DFT results

According to r²SCAN, an O atom (bonded to 2 In, 1 Ga and 1 Zn; 2.74 Å from the defect) at an O vacancy (charge 0; the missing O was bonded to 2 In and 2 Zn; nearest metals In at 1.8 Å, In at 2.2 Å, Zn at 2.5 Å and Zn at 2.6 Å) in low-density amorphous InGaZnO<sub>4</sub> (5.24 g/cm³) (remark: such values missed their lab check; a learned potential made the glass) has a ¹⁷O quadrupole coupling constant (C_Q) of 3.31 MHz and an EFG tensor asymmetry of 0.28.